Computed values

With r2SCAN+rVV10, we obtain for Cd2ZnTeO6 (space group R3) an average electron effective mass of 0.24 m_e.